DFT results

A freestanding 1.04 nm (111) film of cubic purple plague (Fm-3m, No. 225) (9-atomic-layer slab, Al-terminated on both sides, unrelaxed spacing of 0.87 Å to the subsurface Au layer, T = 300 K, transport along [10-1], projected onto atomic spheres) was studied in r2SCAN meta-GGA, where its G_layer/G_total (ballistic, layer 1 from the top, Al) equals 8.3 %, its G_layer/G_total (ballistic, layer 2 from the top, Au) equals 19.7 %, its G_layer/G_total (ballistic, layer 3 from the top, Al) equals 5.4 %, its G_layer/G_total (ballistic, layer 4 from the top, Al) equals 6.3 % and its G_layer/G_total (ballistic, layer 5 from the top, Au) equals 20.8 %. Within PBE0-D3(BJ)/SMD//B3LYP-D4, H2O2/HF-mediated oxidation of the Ge-Ge bond of Ge(GeH3)2(OH)-GeH3 (cluster model for Ge) in water (3 extra explicit H2O, preassociated etchant at 1 mol/L, multistep oxidation) (remark: this method missed its lab check; the change with temperature is unreliable; ωB97M-V's barriers for Ge and SiGe are far above those from measured etch rates) is found to have a log10 of the reaction rate per bond in 1/s from the Eyring equation at 80 °C with the preassociated etchant complex at 1 M of -7.4.